Calculated properties

With DFT-r2SCAN, we obtain for N on O's site next to a vacancy of O in monoclinic ZrO2 in P21/c (charge +1, on the O site with 3 Zr at 2.05 to 2.16 Å and the O site with 4 Zr at 2.15 to 2.27 Å) an average Bader charge of 2 Zr atoms 1.9 Å from the defect center of 2.56 e, an average Bader charge of 2 O atoms 2.7 Å from the defect center of -1.33 e, a net Bader charge of one zirconium atom located 2.7 Å from the centre of the defect of 2.64 e, an average Bader charge of 3 O atoms 2.9 Å from the defect center of -1.34 e, an average Bader charge of 2 O atoms 3.0 Å from the defect center of -1.33 e and a net Bader charge of one zirconium atom located 3.2 Å from the centre of the defect of 2.63 e.